Computed values

gallium monophosphide, point defect Na_Ga, charge -2, no free-carrier scattering by PBEsol (partly with r2SCAN force constants) + T-matrix and Boltzmann transport (remark: the same calculation in r2SCAN missed its lab check on dopants that give free carriers; the defect's scattering is probably a little low) → defect concentration at which κ_latt(300 K) is 10% below its defect-free value 8.8e+17 cm^-3, defect concentration at which κ_latt(300 K) is 50% below its defect-free value 2.4e+19 cm^-3
δ-zirconium(II) hydride, r2SCAN structure by PBEsol + Boltzmann transport with a constant relaxation time (remark: the same calculation in r2SCAN missed its lab check on Hall coefficients for a constant mean free path; the lattice has imaginary phonons at 295 K in one or more functionals) → ordinary Hall coefficient for ωcτ ≪ 1 at 295 K (RH < 0 for electrons) -1.73 ×10⁻¹⁰ m³/C
a-InGaZnO₄ functionalized with OH at 6.9 groups/nm², C atom (in C6H18N3Ti; bonded to 3 H and N; one of 6 alike) of the adsorbed product of the step O-H* + Ti(NMe2)4 → O-Ti(NMe2)3* + HNMe2, coverage 0.86 per nm² by PBEsol ΔSCF on r2SCAN+rVV10 geometries (remark: not checked against measurements; one small patch, and a learned potential made the glass; the surface is metastable, as it has a lower form; the product may have lower forms) → ΔEB(C 1s) relative to C bound to 3 H and N in TDMAT vapor -0.69 eV
cleavage of SiCl₂SiCl₃* into SiCl₃* and SiCl₂* on PtSi(011) terminated by Si (axis convention b < a < c) by optB88-vdW//rev-vdW-DF2 (remark: not checked against measurements) → reaction energy at infinite separation of the adsorbed species -0.49 eV
amorphous Si₃N₄ with surface densities of 4.3 NH₂ and 4.3 NH per nm², reaction [C2H3O2]* + Ru(tmm)(CO)3 → [C2H3O2]Ru(tmm)(CO)2* + CO (Ru(tmm)(CO)3 = tricarbonyl(trimethylenemethane)ruthenium) at a full inhibitor layer of acetic acid (bound by AcOH + NH2* → C2H3O2* + NH3; 4.3 per nm²), 1.16 nm² cell, gas at 10 Pa by transition-state theory on ωB97M-V//r2SCAN+rVV10 (remark: not checked against measurements; an unconfirmed saddle; its edge-sharing tetrahedra may be unusually reactive; one patch of a glass that a learned potential made; the slab has a lower form; with estimated vibrations) → log10 of the net rate per site in s⁻¹ at 150 °C, ignoring competing reactions -14.9, log10 of the net rate per site in s⁻¹ at 250 °C, ignoring competing reactions -12.1, log10 of the net rate per site in s⁻¹ at 350 °C, ignoring competing reactions -10.2
the reaction CNH* → NH* + C* on Si-terminated C49-TiSi2(021) (axes a < c < b) by harmonic transition-state theory on r2SCAN+rVV10//rev-vdW-DF2 (remark: the same calculation in rev-vdW-DF2 missed its lab check on barriers) → log10 k_fwd (s⁻¹) at 200 °C 5.6, log10 k_fwd (s⁻¹) at 300 °C 6.9, log10 k_fwd (s⁻¹) at 400 °C 7.9, log10 of the reverse rate constant in s⁻¹ at 300 °C, per site at unit coverages -6.0
vacancy-compensated Be-doped Pca2₁ HfO₂, Be on 6.25% of cation sites and vacancies on 3.12% of O sites, stress-free, one quasi-random Hf30Be2O62 cell, uniform polarization reversal through the tetragonal structure by r2SCAN+rVV10 (remark: the tetragonal structure is distorted) → average displacement of the anions with respect to the cations 0.478 angstrom, Z* of an anion averaged over its travel -1.97 e
bare NiAl(110), N atom (bonded to 2 C and Al) of intact adsorbed Al(NMe2)3, coverage 1.08 per nm² by PBEsol ΔSCF on r2SCAN+rVV10 geometries (remark: its lab check passed, but had no case like this; the hole is probably overscreened in this small cell) → N 1s core-level binding energy relative to EF (calibrated against one experimental peak) 397.73 eV
the reaction CHNH* → CH* + NH* on Si-terminated IrSi(011) (axes b < a < c) by rev-vdW-DF2 (remark: not checked against measurements) → reaction energy at infinite separation of the adsorbed species 1.48 eV
otherwise hydrogen-terminated Si(001)-2×1 surface, reaction Si3H8(g) → Si3H7* + H* (dissociative adsorption) at the two atoms of one dimer (bare Si and bare Si), 2.36 nm² cell by transition-state theory on r2SCAN+rVV10 (remark: this method missed its lab check on barriers) → log10 of the number of barrier crossings per second per free site from the gas at 1 Torr and 400 °C 3.4, log10 of the number of barrier crossings per second per free site from the gas at 1 Torr and 600 °C 2.6, log10 of the number of barrier crossings per second per free site from the gas at 1 Torr and 800 °C 2.2, log10 of the number of barrier crossings per second per free site from the gas at 1 Torr and 1000 °C 1.9, common logarithm of the rate coefficient in s⁻¹ for reaction from the adsorbed state at T = 400 °C 11.6, common logarithm of the rate coefficient in s⁻¹ for reaction from the adsorbed state at T = 600 °C 11.7
Bi segregant at the coincidence interface between Cu(111) and β-Si₃N₄(0001), one solute atom per 0.50 nm², matched at 9:1 surface cells, rotated by 0°, Si3N4 strained by -0.3% and -0.3% by DFT (r2SCAN) (remark: this method missed its lab check; an idealized interface, with no sites tried inside the Si3N4; the conductor would break within itself first; the fracture surfaces are metastable) → Rice-Wang ΔW_sep per solute, solute retained on the cleaved Cu surface (< 0 embrittling) -2.18 eV, segregation-induced change in ideal work of fracture per unit area, solute ending up on the Cu fracture surface -0.70 J/m²
Sr+Sn co-substituted AlN in the zinc blende structure (cation site fractions: Sr 4.17%, Sn 4.17%), stress-free, one quasi-random Al44Sr2Sn2N48 cell by HSE06 on r2SCAN+rVV10 geometries (remark: this method missed its lab check) → calculated band gap Eg (counting any defect levels) 2.96 eV